DFT results

C₃H₇NO₂Se (P2₁2₁2₁, #19) by DFT (LDA) -> mean electron mass 2.38 electron masses
Lu₄Te₃S₄ (C2/m, #12) by DFT-HSE06 -> calculated smallest direct gap 2.090 eV
ZrNbCN (Pmma), +1% biaxial strain in the (001) plane, other dimensions held by DFT (LDA) -> density of states within about 0.2 eV of the Fermi level 0.261 states/eV per atom
beta-SnSe (Cmcm) by r2SCAN+rVV10 -> lattice constant a 4.247 Å, lattice constant b 11.79 Å, lattice constant c 4.226 Å, density 6.203 g/cm³, mean distance to the nearest neighbour 2.703 Å, shortest distance from Se to its first shell of neighbours 2.703 Å [expt.: SnSe (orthorhombic, Pnma): density 6.18 g/cm³]
CeP5 (P21/m) by DFT-PBEsol -> density of states within about 0.4 eV of the Fermi level 1.453 states/eV per atom, largest spin moment on one atom 0.002 μB
PbHfO₃ (Ima2, #46), +3% shear strain between [001] and [010] by DFT-r2SCAN -> hole mass (harmonic mean over directions) 1.336 m_e, energy relative to the unstrained cell 1.960 meV/atom, shear stress 1.387 GPa
C₇H₅IO₂ (P2₁, #4), at 4.5 GPa by r2SCAN+D3(BJ) -> calculated smallest direct gap 1.885 eV
Ta₅W₄Al (P4/mmm, #123) by DFT-r2SCAN -> lattice constant a 3.274 Å, lattice constant c 15.66 Å, density 16.50 g/cm³, mean distance to the nearest neighbour 2.776 Å
Y₆RuO₁₂ (R-3, #148) by optPBE-vdW -> energy of formation -3.29 eV per atom
In6N3P2As (Pmm2) by DFT-r2SCAN -> volume 17.1 Å³ per atom
Cu₂CdSnSeTe₃ (Cm, #8) by DFT-HSE06 -> calculated smallest direct gap 0.618 eV
GeClBr (C2/m, #12) by rev-vdW-DF2 -> volume 28.2 Å³ per atom
RhCo₃Al₄ (P4/mmm, #123) by DFT-r2SCAN -> calculated band gap 0.00 eV
ScRuSn₅ (P4/mmm, #123) by PET-OMat-S (machine-learned potential) -> shear modulus (Hill average) 9.38 GPa, Young's modulus (Hill average) 26.93 GPa, elastic constant C11 91.64 GPa, elastic constant C12 73.25 GPa, elastic constant C13 63.75 GPa, elastic constant C33 67.66 GPa
HfSc₂Pt₂Ag₃ (Amm2, #38), at 20 GPa by DFT-HSE06 -> calculated band gap 0.00 eV
LaSn₂BiO₆ (R-3, #148), +1.5% uniaxial strain along [11-20], other dimensions held by DFT-r2SCAN -> mean distance to the nearest neighbour 2.175 Å, shortest distance from Sn to its first shell of neighbours 2.218 Å, longest distance from Sn to its first shell of neighbours 2.239 Å
In₄GaScN₆ (P3, #143) by DFT-PBEsol -> hole mass (harmonic mean over directions) 0.453 m_e
Ta2OsIr2NiZn2 (P-4m2) by SCAN+rVV10 -> density of states within about 0.2 eV of the Fermi level 0.450 states/eV per atom
Cr₄InTe₈ (F-43m, #216), spins tetrahedral by DFT-PBEsol -> mean distance to the nearest neighbour 2.695 Å
MoSn4S8Se2 (P3m1) by DFT (LDA) -> calculated band gap 0.00 eV
TiPtSi (P63mc) by DFT-r2SCAN -> density of states within about 0.2 eV of the Fermi level 0.316 states/eV per atom, shear modulus (Hill average) 76.21 GPa, Young's modulus (Hill average) 199.6 GPa, energy relative to the Pnma structure 72.91 meV/atom, Poisson's ratio (Hill average) 0.310, longitudinal speed of sound in a polycrystal 5.321 km/s
Sn₃Zr₂SSe₉ (P3m1, #156) by PET-OMat-S+D3(BJ) (machine-learned potential) -> elastic constant C44 11.28 GPa, Poisson's ratio (Hill average) 0.257
TiMoVO₆ (P-31c, #163) by DFT-PBEsol -> net moment 0.32 μB per atom
C4H6N2S2Sn (Pmmn), at 2 GPa by r2SCAN+D3(BJ) -> mean electron mass 0.93 electron masses